Computed values

D022 TiAl$_{3}$, (001) biaxial strain, ε = +1.5% by DFT (PBEsol) => DOS near E$_{F}$ (about ±0.2 eV) 0.482 states/eV per atom, mean magnitude of the group velocity on the Fermi surface 4.283 10⁵ m/s, strain energy per atom 5.190 meV atom⁻¹, half-trace of the in-plane stress tensor (compression negative) 3.814 GPa